Simulation summary

At the LAK on r²SCAN geometries level, an O atom (bonded to 3 In and 1 Ga; 2.85 Å from the defect) at an O vacancy (charge 0; the missing O was bonded to 4 In; nearest metals In at 1.8 Å, In at 2.1 Å, In at 2.4 Å, In at 2.6 Å and In at 3.8 Å) in a-In–Ga–Zn–O with cation ratio In:Ga:Zn = 3:1:1 (remark: such values missed their lab check; a learned potential made the glass) shows a ¹⁷O quadrupole coupling C_Q (eQV_zz/h) of -2.80 MHz.

According to r²SCAN, an O atom (bonded to 1 In and 2 Zn; 3.84 Å from the defect) at an O vacancy (charge +2; the missing O was bonded to 2 In and 1 Zn; nearest metals Zn at 2.1 Å, In at 2.4 Å, In at 2.8 Å, Zn at 3.1 Å and Zn at 3.1 Å) in amorphous In-Ga-Zn oxide (In:Ga:Zn = 2:1:3) (remark: such values missed their lab check; a learned potential made the glass; includes a lasting rearrangement of the glass) has a ¹⁷O quadrupole coupling C_Q (eQV_zz/h) of 4.17 MHz and an electric-field-gradient (EFG) asymmetry η of 0.73.

At the LAK on r²SCAN geometries level, an O atom (neighbours Ga at 1.90 Å (which has 4 O), Zn at 1.96 Å (4 O), Ga at 1.97 Å (4 O), Zn at 2.12 Å (5 O); 3.67 Å from the defect) at interstitial H (charge -1; as H on metal; nearest metals Zn at 1.6 Å, Ga at 1.7 Å, Zn at 3.0 Å, Ga at 3.2 Å and In at 3.3 Å) in a-InGaZnO4 model prepared by cooling at 3 K/ps (remark: such values missed their lab check; a learned potential made the glass; usually not the lowest form at this charge) shows a ¹⁷O quadrupole coupling C_Q (eQV_zz/h) of 2.27 MHz and an electric-field-gradient (EFG) asymmetry η of 0.16.

At the LAK on r²SCAN geometries level, an O atom (bonded to 3 In and 1 Zn at 2.04 to 2.26 Å) in a-In–Ga–Zn–O with cation ratio In:Ga:Zn = 3:2:1 (undefected host, quenched structure no. 6) (remark: such values missed their lab check; a learned potential made the glass; the sign means little, as η is near 1) shows a ¹⁷O quadrupole coupling C_Q (eQV_zz/h) of 1.85 MHz.

At the LAK on r²SCAN geometries level, an O atom (bonded to 3 Ga; 3.97 Å from the defect) at an O vacancy holding one H (charge +1; as H on metal; the missing O was bonded to 3 Ga; nearest metals Ga at 1.7 Å, Ga at 1.9 Å, Ga at 2.3 Å, Ga at 3.0 Å and Ga at 3.7 Å) in Ga2O3 with an amorphous structure (remark: such values missed their lab check; a learned potential made the glass) shows a ¹⁷O quadrupole coupling C_Q (eQV_zz/h) of 5.19 MHz.

At the LAK on r²SCAN geometries level, an O atom (neighbours Ga at 1.92 Å (which has 5 O), Ga at 1.94 Å (5 O), In at 2.11 Å (5 O), Ga at 2.18 Å (5 O); 2.43 Å from the defect) at an O vacancy holding two H (charge 0; as two H on metals; the missing O was bonded to 1 In and 2 Ga; nearest metals Ga at 2.0 Å, In at 2.0 Å, Ga at 2.4 Å, Ga at 3.0 Å and Ga at 3.2 Å) in amorphous In-Ga oxide (In:Ga = 1:5) (remark: such values missed their lab check; a learned potential made the glass) shows a ¹⁷O quadrupole coupling C_Q (eQV_zz/h) of -2.22 MHz and an electric-field-gradient (EFG) asymmetry η of 0.80.

According to r²SCAN with semicore states, an O atom (bonded to 3 Ga at 1.86 to 2.07 Å) in amorphous In-Ga oxide (In:Ga = 2:1) (defect-free, quenched sample 5) (remark: such values missed their lab check; a learned potential made the glass) has a ¹⁷O quadrupole coupling C_Q (eQV_zz/h) of -4.17 MHz.

According to r²SCAN, an O atom (bonded to 3 In; 1.64 Å from the defect) at interstitial H (charge -1; as a hydroxyl; nearest metals Zn at 2.4 Å, Zn at 2.5 Å, In at 2.7 Å, In at 2.9 Å and In at 3.0 Å) in a-In–Ga–Zn–O with cation ratio In:Ga:Zn = 2:1:2 (remark: such values missed their lab check; a learned potential made the glass; it may ionize in a larger cell; metals trap two of the electrons, and in HSE06 such forms are almost never as stable as charge +1; includes a lasting rearrangement of the glass) has a ¹⁷O quadrupole coupling C_Q (eQV_zz/h) of 3.69 MHz and an electric-field-gradient (EFG) asymmetry η of 0.43.

According to LAK on r²SCAN geometries, an O atom (bonded to 3 Ga; 3.63 Å from the defect) at interstitial H (charge -1; as a hydroxyl; nearest metals Zn at 2.4 Å, Ga at 2.4 Å, In at 2.7 Å, Zn at 2.8 Å and Zn at 2.8 Å) in a-In–Ga–Zn–O with cation ratio In:Ga:Zn = 1:3:2 (remark: such values missed their lab check; a learned potential made the glass; metals trap two of the electrons, and in HSE06 such forms are almost never as stable as charge +1) has a ¹⁷O quadrupole coupling C_Q (eQV_zz/h) of 4.54 MHz.

At the HSE06 on r²SCAN geometries level, an O atom (bonded to 1 In and 2 Ga; 3.82 Å from the defect) at an O vacancy (charge +2; the missing O was bonded to 2 In, 1 Ga and 1 Zn; nearest metals In at 2.0 Å, Zn at 2.0 Å, In at 2.4 Å, Ga at 2.6 Å and Ga at 3.6 Å) in a-In–Ga–Zn–O with cation ratio In:Ga:Zn = 2:3:1 (remark: such values missed their lab check; a learned potential made the glass) shows a ¹⁷O quadrupole coupling C_Q (eQV_zz/h) of 5.33 MHz.

At the HSE06 on r²SCAN geometries level, an O atom (bonded to 1 Ga and 2 Zn; 3.15 Å from the defect) at an O vacancy (charge 0; the missing O was bonded to 2 Ga and 1 Zn; nearest metals Zn at 1.4 Å, Ga at 1.7 Å, Ga at 3.0 Å, Ga at 3.1 Å and Ga at 3.4 Å) in amorphous gallium-zinc oxide (1:1 Ga:Zn) (remark: such values missed their lab check; a learned potential made the glass; the sign means little, as η is near 1) shows a ¹⁷O quadrupole coupling C_Q (eQV_zz/h) of -4.07 MHz.

According to r²SCAN, an O atom (bonded to 1 In and 2 Ga; 3.42 Å from the defect) at an O vacancy (charge +2; the missing O was bonded to 1 In, 1 Ga and 2 Zn; nearest metals Ga at 2.2 Å, Zn at 2.2 Å, Zn at 2.3 Å, In at 2.5 Å and Zn at 2.9 Å) in a-In–Ga–Zn–O with cation ratio In:Ga:Zn = 1:3:6 (remark: such values missed their lab check; a learned potential made the glass) has a ¹⁷O quadrupole coupling C_Q (eQV_zz/h) of 4.39 MHz and an electric-field-gradient (EFG) asymmetry η of 0.32.

According to HSE06 on r²SCAN geometries, an O atom (neighbours Ga at 1.87 Å (which has 5 O), In at 2.09 Å (5 O), In at 2.12 Å (5 O); 2.28 Å from the defect) at an O vacancy (charge +2; the missing O was bonded to 2 In and 2 Ga; nearest metals Ga at 2.0 Å, Ga at 2.1 Å, In at 2.4 Å, In at 2.5 Å and Ga at 3.2 Å) in amorphous indium-gallium oxide (1:1 In:Ga) (remark: such values missed their lab check; a learned potential made the glass; the sign means little, as η is near 1) has a ¹⁷O quadrupole coupling C_Q (eQV_zz/h) of 3.97 MHz and an electric-field-gradient (EFG) asymmetry η of 0.91.

At the LAK on r²SCAN geometries level, an O atom (bonded to 4 In at 2.12 to 2.23 Å) in a-In–Ga–Zn–O with cation ratio In:Ga:Zn = 10:1:1 (undefected host, quenched structure no. 5) (remark: such values missed their lab check; a learned potential made the glass; the sign means little, as η is near 1) shows a ¹⁷O quadrupole coupling C_Q (eQV_zz/h) of 1.75 MHz.

At the r²SCAN level, an O atom (neighbours Ga at 1.83 Å (which has 4 O), Ga at 1.90 Å (5 O), Zn at 2.02 Å (3 O); 3.66 Å from the defect) at an O vacancy holding one H (charge -1; as H on metal; the missing O was bonded to 1 In, 1 Ga and 1 Zn; nearest metals Ga at 1.8 Å, Zn at 2.1 Å, In at 2.6 Å, Zn at 3.0 Å and Ga at 3.2 Å) in a-In–Ga–Zn–O with cation ratio In:Ga:Zn = 1:2:1 (remark: such values missed their lab check; a learned potential made the glass; it may ionize in a larger cell; metals trap two of the electrons, and in HSE06 such forms are almost never as stable as charge +1; the sign means little, as η is near 1) shows a ¹⁷O quadrupole coupling C_Q (eQV_zz/h) of -3.87 MHz and an electric-field-gradient (EFG) asymmetry η of 0.94.

According to LAK on r²SCAN geometries, an O atom (bonded to 4 In; 3.06 Å from the defect) at an O vacancy holding one H (charge -1; as H on metal; the missing O was bonded to 4 In; nearest metals In at 1.9 Å, In at 2.0 Å, In at 2.3 Å, In at 2.9 Å and Zn at 3.7 Å) in amorphous In-Zn oxide (In:Zn = 5:1) (remark: such values missed their lab check; a learned potential made the glass; it may ionize in a larger cell; metals trap two of the electrons, and in HSE06 such forms are almost never as stable as charge +1) has a ¹⁷O quadrupole coupling C_Q (eQV_zz/h) of 2.25 MHz.

At the r²SCAN level, an O atom (bonded to 2 Ga and 1 Zn; 2.73 Å from the defect) at an O vacancy holding two H (charge +2; as one H on metal and a hydroxyl; the missing O was bonded to 3 Ga; nearest metals Ga at 1.8 Å, Ga at 1.8 Å, Ga at 2.5 Å, Ga at 3.3 Å and Ga at 3.4 Å) in amorphous gallium-zinc oxide (5:1 Ga:Zn) (remark: such values missed their lab check; a learned potential made the glass) shows a ¹⁷O quadrupole coupling C_Q (eQV_zz/h) of 5.69 MHz and an electric-field-gradient (EFG) asymmetry η of 0.32.

According to r²SCAN, an O atom (bonded to 4 Zn; 3.21 Å from the defect) at interstitial H (charge +1; as a hydroxyl; nearest metals Zn at 2.3 Å, Zn at 2.5 Å, Zn at 2.5 Å, In at 2.6 Å and Zn at 2.7 Å) in amorphous In-Zn oxide (In:Zn = 1:2) (remark: such values missed their lab check; a learned potential made the glass) has a ¹⁷O quadrupole coupling C_Q (eQV_zz/h) of 2.16 MHz and an electric-field-gradient (EFG) asymmetry η of 0.63.

According to r²SCAN, an O atom (bonded to 1 In, 1 Ga and 2 Zn; 3.87 Å from the defect) at interstitial H (charge +1; as a hydroxyl; nearest metals Zn at 2.4 Å, Zn at 2.6 Å, Ga at 2.6 Å, In at 2.8 Å and Ga at 2.8 Å) in a-In–Ga–Zn–O with cation ratio In:Ga:Zn = 1:1:2 (remark: such values missed their lab check; a learned potential made the glass) has a ¹⁷O quadrupole coupling C_Q (eQV_zz/h) of 3.34 MHz and an electric-field-gradient (EFG) asymmetry η of 0.43.

At the HSE06 on r²SCAN geometries level, an O atom (bonded to 4 In; 3.75 Å from the defect) at interstitial H (charge -1; as a hydroxyl; nearest metals In at 2.5 Å, In at 2.7 Å, In at 2.8 Å, In at 3.2 Å and In at 3.3 Å) in a-In–Ga–Zn–O with cation ratio In:Ga:Zn = 4:1:1 (remark: such values missed their lab check; a learned potential made the glass; metals trap two of the electrons, and in HSE06 such forms are almost never as stable as charge +1; includes a lasting rearrangement of the glass) shows a ¹⁷O quadrupole coupling C_Q (eQV_zz/h) of 1.25 MHz.

According to LAK on r²SCAN geometries, an O atom (bonded to 2 Ga and 1 Zn; 2.52 Å from the defect) at an O vacancy holding two H (charge +2; as one H on metal and a hydroxyl; the missing O was bonded to 3 Ga and 1 Zn; nearest metals Ga at 1.8 Å, Ga at 2.0 Å, Ga at 2.4 Å, Zn at 2.7 Å and Ga at 3.5 Å) in a-In–Ga–Zn–O with cation ratio In:Ga:Zn = 1:4:1 (remark: such values missed their lab check; a learned potential made the glass) has a ¹⁷O quadrupole coupling C_Q (eQV_zz/h) of 5.88 MHz.

According to r²SCAN with semicore states, an O atom (bonded to 3 In and 1 Zn at 2.12 to 2.27 Å) in amorphous indium-zinc oxide (2:1 In:Zn) (undefected host, quenched structure no. 7) (remark: such values missed their lab check; a learned potential made the glass) has a ¹⁷O quadrupole coupling C_Q (eQV_zz/h) of -2.72 MHz.

According to LAK on r²SCAN geometries, an O atom (bonded to 1 Ga and 2 Zn; 3.53 Å from the defect) at interstitial H (charge -1; as a hydroxyl; nearest metals Zn at 2.3 Å, In at 2.5 Å, Ga at 2.8 Å, In at 3.0 Å and Zn at 3.2 Å) in a-In–Ga–Zn–O with cation ratio In:Ga:Zn = 5:1:6 (remark: such values missed their lab check; a learned potential made the glass; it may ionize in a larger cell; metals trap two of the electrons, and in HSE06 such forms are almost never as stable as charge +1; includes a lasting rearrangement of the glass) has a ¹⁷O quadrupole coupling C_Q (eQV_zz/h) of -2.23 MHz.

At the LAK on r²SCAN geometries level, an O atom (bonded to 4 In; 3.75 Å from the defect) at interstitial H (charge -1; as H on metal; nearest metals In at 1.9 Å, In at 2.0 Å, In at 2.9 Å, In at 3.3 Å and In at 3.4 Å) in In2O3 with an amorphous structure (remark: such values missed their lab check; a learned potential made the glass; the structure isn't a minimum in HSE06; usually not the lowest form at this charge) shows a ¹⁷O quadrupole coupling C_Q (eQV_zz/h) of 1.80 MHz.

According to HSE06 on r²SCAN geometries, an O atom (bonded to 1 Ga and 3 Zn; 3.34 Å from the defect) at interstitial H (charge -1; as H on metal; nearest metals Zn at 1.7 Å, Zn at 1.8 Å, Zn at 2.9 Å, Zn at 3.0 Å and Ga at 3.1 Å) in amorphous gallium-zinc oxide (1:5 Ga:Zn) (remark: such values missed their lab check; a learned potential made the glass; usually not the lowest form at this charge) has a ¹⁷O quadrupole coupling C_Q (eQV_zz/h) of -2.52 MHz.

At the r²SCAN level, an O atom (bonded to 2 Ga and 1 Zn; 3.45 Å from the defect) at interstitial H (charge +1; as a hydroxyl; nearest metals Ga at 2.3 Å, Zn at 2.5 Å, Zn at 2.5 Å, Ga at 2.9 Å and Ga at 3.1 Å) in amorphous gallium-zinc oxide (2:1 Ga:Zn) (remark: such values missed their lab check; a learned potential made the glass) shows a ¹⁷O quadrupole coupling C_Q (eQV_zz/h) of 5.31 MHz and an electric-field-gradient (EFG) asymmetry η of 0.29.

At the r²SCAN level, an O atom (bonded to 1 In and 2 Ga; 3.40 Å from the defect) at an O vacancy (charge +2; the missing O was bonded to 1 In and 2 Ga; nearest metals Ga at 2.0 Å, Ga at 2.1 Å, In at 2.2 Å, Ga at 3.3 Å and Ga at 3.5 Å) in amorphous indium-gallium oxide (1:2 In:Ga) (remark: such values missed their lab check; a learned potential made the glass) shows a ¹⁷O quadrupole coupling C_Q (eQV_zz/h) of 5.73 MHz and an electric-field-gradient (EFG) asymmetry η of 0.65.

At the LAK on r²SCAN geometries level, an O atom (bonded to 4 In; 2.66 Å from the defect) at an O vacancy holding one H (charge +1; as H on metal; the missing O was bonded to 4 In; nearest metals In at 1.9 Å, In at 2.3 Å, In at 2.6 Å, In at 2.8 Å and In at 3.3 Å) in amorphous In-Ga oxide (In:Ga = 3:1) (remark: such values missed their lab check; a learned potential made the glass; the sign means little, as η is near 1) shows a ¹⁷O quadrupole coupling C_Q (eQV_zz/h) of 0.87 MHz.

According to r²SCAN, an O atom (bonded to 1 In and 3 Zn; 3.20 Å from the defect) at an O vacancy holding one H (charge +1; as H on metal; the missing O was bonded to 4 Zn; nearest metals Zn at 1.9 Å, Zn at 2.0 Å, Zn at 2.1 Å, Zn at 2.7 Å and Zn at 3.4 Å) in amorphous indium-zinc oxide (1:3 In:Zn) (remark: such values missed their lab check; a learned potential made the glass) has a ¹⁷O quadrupole coupling C_Q (eQV_zz/h) of -1.79 MHz and an electric-field-gradient (EFG) asymmetry η of 0.68.

According to HSE06 on r²SCAN geometries, an O atom (bonded to 2 In and 2 Zn; 2.79 Å from the defect) at an O vacancy holding one H (charge +1; as H on metal; the missing O was bonded to 2 In and 2 Zn; nearest metals Zn at 1.8 Å, In at 2.2 Å, In at 2.2 Å, Zn at 2.9 Å and Zn at 3.5 Å) in a-In–Ga–Zn–O with cation ratio In:Ga:Zn = 5:1:3 (remark: such values missed their lab check; a learned potential made the glass) has a ¹⁷O quadrupole coupling C_Q (eQV_zz/h) of 4.25 MHz.

According to LAK on r²SCAN geometries, an O atom (bonded to 3 In; 3.26 Å from the defect) at an O vacancy (charge 0; the missing O was bonded to 1 In and 3 Zn; nearest metals In at 1.9 Å, Zn at 2.0 Å, Zn at 2.3 Å, Zn at 2.4 Å and In at 2.9 Å) in amorphous indium-zinc oxide (1:1 In:Zn) (remark: such values missed their lab check; a learned potential made the glass; it may ionize in a larger cell) has a ¹⁷O quadrupole coupling C_Q (eQV_zz/h) of 2.50 MHz.